First-principles data

With r2SCAN on r2SCAN+rVV10 geometries, we obtain for Sr substituting for Hf at the 180° domain wall on (100) in ferroelectric orthorhombic (Pca2_1) HfO2 (with the tetragonal pattern reversed and the polar layers in register, charge -2, defect at (0, 0, 0) of the non-polar parent's cell, one defect per 51 Å² of wall, wall moving with oxygen crossing the cation plane) (remark: not checked against measurements) a total barrier to moving the same area of domain wall with no defect present of 0.090 eV.

Calculations on Sr in place of Hf paired with a vacancy of O at the 180° domain wall on (010) in polar orthorhombic (Pca21) Hf0.5Zr0.5O2 (with the tetragonal pattern reversed and the polar layers in register, which is locally Pbca, cations ordered in planes that alternate along c, charge 0, defect at (0, 0, 0) and (0.25, -0.25, -0.25) of the non-polar parent's cell, 3-fold O site, one defect per 53 Å² of wall, wall moving with oxygen crossing the cation plane) with PBEsol on r2SCAN+rVV10 geometries (remark: not checked against measurements) yield a total barrier to moving the same area of domain wall with no defect present of 0.729 eV.

With HSE06 on r2SCAN+rVV10 geometries, we obtain for an O vacancy at the 180° domain wall on (100) in tetragonal BaTiO3 (a and b fixed to the SrTiO3 lattice, q = +2, defect site (0.5, 0.5, 0) in the paraelectric reference cell, 65 Å² of wall per defect, wall kept planar as it moves) (remark: not checked against measurements; may not be converged with the cell's length) a total barrier to moving the same area of domain wall with no defect present of 0.413 eV.

Calculations on Al substituting for Hf at the 180° domain wall on (110) in ferroelectric orthorhombic (Pca2_1) Hf0.5Zr0.5O2 (with the tetragonal pattern reversed and the polar layers in register, cations ordered in planes that alternate along c, charge -1, defect at (0.5, 0.5, 0) of the non-polar parent's cell, one defect per 74 Å² of wall, wall moving with oxygen crossing the cation plane) with PBEsol on r2SCAN+rVV10 geometries (remark: not checked against measurements; depends on the cell's width) yield a total barrier to moving the same area of domain wall with no defect present of 0.256 eV.

With PBEsol on r2SCAN+rVV10 geometries, we obtain for N in place of O at the 180° domain wall on (010) in polar orthorhombic (Pca21) ZrO2 (with the tetragonal pattern reversed and the polar layers in register, which is locally Pbca, charge -1, defect at (0.25, 0.75, 0.25) of the non-polar parent's cell, 3-fold O site, one defect per 54 Å² of wall, wall moving with oxygen crossing the cation plane) (remark: not checked against measurements) a total barrier to moving the same area of domain wall with no defect present of 0.650 eV.

Calculations on Mg_Ti substitutional defect at the 180° DW on (100) in tetragonal PbTiO3 (a and b fixed to the SrTiO3 lattice, q = -2, defect site (0.5, 0.5, 0.5) in the paraelectric reference cell, 65 Å² of wall per defect, wall kept planar as it moves) with LDA on r2SCAN+rVV10 geometries (remark: not checked against measurements; may not be converged with the cell's length) yield a total barrier to moving the same area of domain wall with no defect present of 0.360 eV.

Calculations on a vacancy of O at the 180° domain wall on (010) in polar orthorhombic (Pca21) Hf0.5Zr0.5O2 (with the tetragonal pattern reversed and the polar layers in register, which is locally Pbca, cations ordered in planes that alternate along c, at +1% biaxial strain across the polar axis, charge +2, defect at (0.25, 0.25, 0.25) of the non-polar parent's cell, 4-fold O site, one defect per 53 Å² of wall, wall moving with oxygen crossing the cation plane) with PBEsol on r2SCAN+rVV10 geometries (remark: not checked against measurements) yield a total barrier to moving the same area of domain wall with no defect present of 0.762 eV.

With r2SCAN on r2SCAN+rVV10 geometries, we obtain for Al in place of Zr paired with a vacancy of O at the 180° domain wall on (100) in polar orthorhombic (Pca21) ZrO2 (with the tetragonal pattern reversed and the polar layers in register, charge +1, defect at (0, 0, 0) and (0.25, -0.25, 0.25) of the non-polar parent's cell, 3-fold O site, one defect per 51 Å² of wall, wall moving with oxygen crossing the cation plane) (remark: not checked against measurements) a total barrier to moving the same area of domain wall with no defect present of 0.071 eV.